{"formula": "Y2S3", "sg": "P21/m", "xc": "DFT-PBEsol", "mean distance from the Y site to its 6 nearest neighbours [Å]": 2.741}
{"formula": "monoclinic Y2SnGeO7", "sg": "No. 8", "xc": "DFT-HSE06", "mean distance from the Y site to its 6 nearest neighbours [Å]": 2.281}
{"formula": "Na2LaYSe4", "sg": "P2/m", "xc": "DFT-PBEsol", "mean distance from the Y site to its 6 nearest neighbours [Å]": 2.870}
{"formula": "monoclinic Y3LuTe2SeS", "sg": "No. 6", "xc": "DFT-PBEsol", "mean distance from the Y site to its 6 nearest neighbours [Å]": 2.924}